Computed values

With DFT (r2SCAN), we obtain for an O vacancy in a stack of amorphous HfO2 sandwiched between Ti3AlC(001) electrodes (1.8 Å from the outermost atomic plane of the electrode at interface 1, coordinated by 1 Al and 2 Hf, 7.2×10¹³ cm⁻²) (remark: one site in one model; not checked against measurements) an E^f at E_F of the metal electrode, vs. O2 molecules of 5.65 eV, a scavenging energy for moving this site's O to an interstitial site inside the electrode (negative = favourable) of 1.28 eV, an O scavenging energy with this site's O substituting at an already empty C site in the electrode (negative = energy gain) of -0.21 eV and an O transfer energy from this site to the nearer interface (negative = favourable) of 0.73 eV.
Calculations on the gas-phase reaction TaF4(OSiMe3) → TaF4 + OSiMe3 with ωB97M(2)//PBE0-D3(BJ) (remark: not checked against measurements) yield an enthalpy of bond dissociation at 298 K of 530.6 kJ/mol.
With PBEsol + Boltzmann transport with a constant relaxation time, we obtain for PbAl5Ba5 in P-6m2 (r2SCAN-relaxed structure) (remark: the same calculation in r2SCAN missed its lab check on Hall coefficients for a constant mean free path) an initial slope dρ_H/dB of the ordinary Hall resistivity for B ∥ a at 295 K (negative if electron-like) of 11.9 ×10⁻¹⁰ m³/C, a normal Hall coefficient at 295 K in a weak magnetic field parallel to c (negative for n-type conduction) of -11.5 ×10⁻¹⁰ m³/C and a direction-averaged ordinary low-field Hall coefficient R_H at 295 K (negative for electrons) of 4.08 ×10⁻¹⁰ m³/C.
Calculations on the aqueous cleavage of the Si-O bond of SiH(SiH3)2-OH (a cluster model of silicon) by F⁻ (3 extra explicit H2O, [etchant] = 1 M, associative pathway) with ωB97M-V/SMD//B3LYP-D4 (remark: this method missed its lab check) yield a G_rel of the reactant complex (RC) at 25 °C, with the infinitely separated reactants set to zero of 21.5 kJ/mol, a ΔG of TS1 for Si-F bond formation at 25 °C with respect to the separate reactants of 43.2 kJ/mol, a ΔG(INT) vs. separated reactants (adduct, 25 °C) of 33.1 kJ/mol, a ΔG_TS2 (Si-O breaking + 2 H transfers, T = 25 °C, relative to the free reactants) of 83.5 kJ/mol and a Gibbs free energy of the product complex relative to the separated reactants at 25 °C of 30.9 kJ/mol.
Calculations on *MoH2 → *MoH + *H on t-MoSi2(112) (tetragonal phase, Si-terminated) with optB88-vdW//rev-vdW-DF2 (remark: the same calculation in rev-vdW-DF2 missed its lab check; the barrier may be too low, as DFT didn't follow the whole path) yield a barrier height from the adsorbed reactant to the transition state of 0.63 eV.
With r2SCAN+rVV10, we obtain for the etch step *AlCl + *Cl → AlCl2(g) (the Al is an adatom, and takes Cl from the terrace) on NiAl(110) with 4.3 Cl per nm² on its terrace (in-plane supercell area: 0.92 nm2) (remark: not checked against measurements; the open-shell product is less sure) a reaction energy to the separated products of 3.00 eV and an energy to desorb the gaseous product of 3.38 eV.
With r2SCAN-D4/SMD//B3LYP-D4, we obtain for the aqueous cleavage of the Si-N bond of SiF3-NHSiH3 (a cluster model of silicon nitride) by H3PO4 with H3O⁺ (3 further explicit waters, etchant at 1 mol/L, its parts already together, an alternative to the lowest path found, associative path) (remark: this method missed its lab check; ωB97M-V's Si-N barriers are far below those from measured etch rates) a Gibbs energy of activation at 25 °C taken as the largest increase from the reactants or any preceding minimum of 55.6 kJ/mol.
Calculations on InF2⁺ formation from gas-phase InF3 (e⁻ + InF3 → InF2⁺ + F + 2e⁻) with ωB97M-V//ωB97X-D3(BJ) (remark: not checked against measurements) yield a thermochemical threshold at 0 K of 13.34 eV.
Calculations on AlN (wurtzite), Zn content 8.33% and Ge content 8.33% of cation sites (zero stress, one Al40Zn4Ge4N48 special quasirandom structure (SQS)) with r2SCAN+rVV10 yield a c-axis longitudinal acoustic velocity with piezoelectric stiffening of 10.28 km s⁻¹.
With PBE0-D3(BJ)//ωB97X-D3(BJ), we obtain for the gas-phase dissociative electron attachment e⁻ + GeCl3(Me-amd) → GeCl2(Me-amd)⁻ (rearranged) + Cl (Me-amd: N,N'-dimethylacetamidinato) (remark: not checked against measurements) a thermochemical threshold at 0 K of 0.82 eV.
With optB88-vdW//rev-vdW-DF2, we obtain for SiHCl2* → SiHCl* + Cl* on the Si-terminated CoSi2(111) surface (remark: the same calculation in rev-vdW-DF2 missed its lab check) a barrier height from the adsorbed reactant to the transition state of 0.25 eV.
With DFT (r2SCAN), we obtain for an interstitial hydrogen atom in zincblende indium phosphide (total magnetic moment 1 μB for q = 0 and 0 μB for q = -1, metastable configuration at q = 0) (remark: one charge is never the lowest (negative U); from an extrapolated curve; such values missed their lab check) a Franck–Condon shift d_FC in charge state 0, from the geometry of charge state -1 of 0.38 eV and an electron–phonon coupling strength (Huang–Rhys factor) in charge state 0, from the geometry of charge state -1 of 32.
Calculations on the reaction Hf(NMe2)4 → C8H23HfN4* + H* (by C-H scission; Hf(NMe2)4 = tetrakis(dimethylamido)hafnium) at a full inhibitor layer of pyridine (bound by pyridine → C5H4N* + ½ H2; 4.7 per nm²) on bare Cu(111) (1.48 nm² cell, gas at 10 Pa) with transition-state theory on optB88-vdW//r2SCAN+rVV10 (remark: not checked against measurements; the inhibitors move aside, over an unknown barrier; with estimated vibrations) yield an E_a(from adsorbed state, 250 °C) in the Arrhenius rate law of 2.69 eV, a log10 of the forward rate constant from the adsorbed state (s⁻¹) at 250 °C of -16.0 and a log10 of the reaction probability per impingement at T = 250 °C of -28.3.
Calculations on the reaction [C4H3N]H* + Hf(NMe2)4 → [C4H3N]Hf(NMe2)3* + HNMe2 (Hf(NMe2)4 = tetrakis(dimethylamido)hafnium) at a full inhibitor layer of pyrrole (bound by pyrrole → C4H4N* + ½ H2; 4.7 per nm²) on bare W(110) slab (1.48 nm² periodic slab model) with r2SCAN+rVV10 (remark: an unconfirmed saddle) yield a net Bader charge of the reacting H atom at the TS of 0.48 e and a net Bader charge of the reacting Hf atom at the TS of 2.40 e.
Calculations on indium-doped wurtzite Ga0.75Sc0.25N (2.08% of cation sites) (zero stress, one Ga35Sc12InN48 special quasirandom structure (SQS)) with r2SCAN+rVV10 (remark: this method missed its lab check) yield an ε_xx^∞ (x ⊥ c) of 5.71 and a high-frequency dielectric constant parallel to the c axis of 5.86.
Calculations on a chlorine-on-carbon substitution neighboring an interstitial oxygen atom in 4H-silicon carbide in P63mc (4H polytype, charge 0, spin 1/2, on the quasi-cubic site of C, about Cs symmetry, nucleus: C with 4 Si at 1.85 to 1.89 Å, 1.85 Å from the atom with the most spin, mean of 2 alike) with hybrid DFT (HSE06) yield a smallest-magnitude principal component of the carbon-13 HFC tensor of 57.1 MHz, a ¹³C hyperfine principal value A_2 (intermediate in magnitude) of 57.8 MHz, a largest-magnitude principal value of the ¹³C hyperfine tensor of 63.2 MHz and a core spin-polarisation contribution to the ¹³C Fermi contact term of 0.22 MHz.
Calculations on the removal of one surface atom as SiF4(g) on rearranged form of amorphous Si3N4 with F and NH, after replacing 3.4 N per nm² by 3 F each (1.16 nm² cell) with HSE06//r2SCAN+rVV10 (remark: not checked against measurements; a rebuilt layer, which a real surface needn't reach; an upper bound; one patch of a glass that a learned potential made) yield an energy of removal at the most favourable site found, using surface ligands where any are needed of 3.27 eV.
With LAK on r2SCAN geometries, we obtain for a Zn atom (bonded to 4 O; 3.60 Å from the defect) at an O vacancy (charge 0; the missing O was bonded to 1 Ga and 2 Zn; nearest metals Ga at 1.5 Å, Zn at 1.5 Å, Zn at 2.2 Å, Ga at 3.2 Å and Ga at 3.6 Å) in glassy InGaZnO4 (remark: such values missed their lab check; a learned potential made the glass) a ⁶⁷Zn C_Q of 14.7 MHz.
Calculations on one Au atom on free-standing pristine monolayer GaS with HSE06+rVV10 on r2SCAN+rVV10 geometries (remark: not checked against measurements) yield an E_b for penetration through the sheet, from the most stable site of 1.59 eV.
Calculations on a shorted capacitor of polar (Pca21) Hf0.5Zr0.5O2 (111) between Ru(0001) electrodes (6 cation planes thick, ordered alloy, hcp Ru strained to fit the film, abrupt single-domain model, polarization counted from cubic fluorite, with 1 O removed for each outermost cation at its top interface, at the top electrode) with PBEsol on r2SCAN+rVV10 geometries (remark: the same calculation in r2SCAN+rVV10 missed its lab check; includes any change in the interface's bonding) yield a change in the interfacial barrier E_C − E_F on ferroelectric switching (P away from minus toward the electrode) of 0.10 eV.
Calculations on the binding of the H3SiO4⁻ anion to [Pb(H2O)6]²⁺ yielding [Pb(H3SiO4)(H2O)3]⁺ + 3 H2O in water (ligand, in any protonation state: silicate) with r2SCAN-D4/SMD//B3LYP-D4 with no outer waters (remark: the same calculation in ωB97M-V/SMD missed its lab check; the method's mean absolute error on like measurements is 8.8 log units) yield a log10 of the complex formation constant at 25 °C of 12.4.
Calculations on the gas-phase insertion reaction of SiCl2 with BCl3 giving BCl2SiCl3 with transition-state theory with Eckart tunneling on PBE0-D3(BJ)//ωB97X-D3(BJ) (remark: the same calculation in ωB97M-V missed its lab check on rates; may be far slower at low pressure) yield a log₁₀ of the rate coefficient in cm³ molecule⁻¹ s⁻¹ at 100 °C in the high-pressure limit of -13.3, a log₁₀ of the rate coefficient in cm³ molecule⁻¹ s⁻¹ at 200 °C in the high-pressure limit of -13.5, a log₁₀ of the rate coefficient in cm³ molecule⁻¹ s⁻¹ at 300 °C in the high-pressure limit of -13.6 and a log₁₀ of the rate coefficient in cm³ molecule⁻¹ s⁻¹ at 400 °C in the high-pressure limit of -13.6.
With r2SCAN+rVV10, we obtain for paired La_Hf and V_O at the 180° DW on (100) in o-HfO2 (Pca2_1) (with the tetragonal pattern reversed and the polar layers in register, charge +1, defect at (0, 0, 0) and (-0.25, -0.25, -0.25) of the non-polar parent's cell, 3-fold O site, one defect per 51 Å² of wall, wall moving with oxygen crossing the cation plane) (remark: not checked against measurements) a total barrier to moving the same area of domain wall with no defect present of 0.097 eV.
Calculations on the reaction Ir(EtCp)(chd)(g) + 9/2 CH3CH2OH(g) → Ir(s) + 9/2 CH3CHO(g) + 13/2 C2H4(g) (chd: 1,3-cyclohexadiene) with optB88-vdW//rev-vdW-DF2 (remark: this method missed its lab check, putting depositions too far uphill) yield a reaction energy from total electronic energies of 4.64 eV, a free energy change of the reaction at 200 °C, 1 bar of each gas of -0.78 eV, a free energy change of the reaction at 300 °C, 1 bar of each gas of -1.75 eV and a free energy change of the reaction at 400 °C, 1 bar of each gas of -2.71 eV.
With DFT (r2SCAN), we obtain for an In atom (bonded to 5 O; 3.31 Å from the defect) at interstitial H (charge -1; as H on metal; nearest metals In at 1.8 Å, In at 2.0 Å, In at 3.0 Å, Ga at 3.0 Å and Zn at 3.2 Å) in a-In–Ga–Zn–O with cation ratio In:Ga:Zn = 2:1:2 (remark: not checked against measurements; a learned potential made the glass; usually not the lowest form at this charge; without the cell's charged background, about 0.2 eV higher per unit of positive charge; with the core hole its sign may differ) an initial-state In 1s core-level binding energy shift relative to the In average in the defect-free film of 0.39 eV and an In 1s BE shift (initial state only, same atom, defective minus pristine) of -0.04 eV.
Calculations on an O atom (bonded to 3 Ga; 3.78 Å from the defect) at an O vacancy (charge +2; the missing O was bonded to 3 Ga; nearest metals Ga at 1.9 Å, Ga at 2.1 Å, Ga at 2.3 Å, Ga at 3.0 Å and Ga at 3.1 Å) in amorphous Ga2O3 with DFT (r2SCAN) (remark: not checked against measurements; a learned potential made the glass; includes a lasting rearrangement of the glass; without the cell's charged background, about 0.2 eV higher per unit of positive charge; with the core hole its sign may differ) yield an initial-state O 1s core-level binding energy shift relative to the O average in the defect-free film of -0.84 eV and an O 1s BE shift (initial state only, same atom, defective minus pristine) of -0.31 eV.
Calculations on the bimolecular gas-phase exchange BCl3 + AlH3 → BHCl2 + AlH2Cl with ωB97X-D3(BJ) yield a reaction entropy ΔS_r (298 K, 1 bar) of 24.2 J/(mol K) and a change in zero-point energy on reaction of 8.5 kJ/mol.
With transition-state theory on rev-vdW-DF2//r2SCAN+rVV10, we obtain for the reaction SiMe(NMe2)3 → SiMe(NMe2)2* + NMe2* (SiMe(NMe2)3 = tris(dimethylamino)(methyl)silane) on amorphous Al2O3 with 7.2 OH per nm² (1.11 nm² cell, gas at 10 Pa) (remark: this method missed its lab check on sticking probabilities; a lower path may exist; one patch of a glass that a learned potential made; other bonds change too; the slab has a lower form; with estimated vibrations) a log10 of the net turnover frequency in s⁻¹ at 150 °C, neglecting competing reactions of -15.8, a log10 of the net turnover frequency in s⁻¹ at 250 °C, neglecting competing reactions of -13.8, a log10 of the net turnover frequency in s⁻¹ at 350 °C, neglecting competing reactions of -12.5 and a log10 of the net turnover frequency in s⁻¹ at 450 °C, neglecting competing reactions of -11.9.
With DFT (r2SCAN), we obtain for a boron-on-silicon substitution neighboring a nitrogen-on-oxygen substitution in α-quartz silica (charge +1, C1 symmetry, atom: the defect's B, with 2 O and 1 N as neighbours) a highest local vibrational mode (LVM) frequency with only this atom allowed to move of 1265 cm⁻¹, a single-atom vibrational frequency along the axis of intermediate stiffness with all other atoms frozen of 967 cm⁻¹ and an Einstein wavenumber along the softest principal axis (all other atoms fixed) of 610 cm⁻¹.
Calculations on cubic titanium carbide ((111) single crystal, transport along [10-1], fully diffuse surface scattering (p = 0)) with r2SCAN + a Boltzmann size-effect model (remark: not checked against measurements; its bulk resistivity comes from a calculation that missed its lab check) yield a ρ(295 K) of a square wire, w = h = 5 nm of 59.8 μΩ·cm, a ρ(295 K) of a square wire, w = h = 10 nm of 36.1 μΩ·cm and a ρ(295 K) of a square wire, w = h = 20 nm of 23.7 μΩ·cm.
Calculations on C2H3⁻(g) → CH2C(g) + H⁻(g) (parent molecule: vinyl radical) with ωB97M-V//ωB97X-D3(BJ) (remark: not checked against measurements) yield a ΔE_diss(0 K) of 3.18 eV.
With RPBE on r2SCAN+rVV10 geometries, we obtain for a shorted capacitor of polar (Pca21) Hf0.5Zr0.5O2 (001) on W(110) and under Mo(110) (8 cation planes thick, ordered alloy, bcc W and bcc Mo strained to fit the film, abrupt single-domain model, polarization counted from cubic fluorite, at the top electrode) (remark: the same calculation in r2SCAN+rVV10 missed its lab check; sensitive to the k-mesh; includes any change in the interface's bonding) a change in the interfacial barrier E_C − E_F on ferroelectric switching (P away from minus toward the electrode) of 0.23 eV.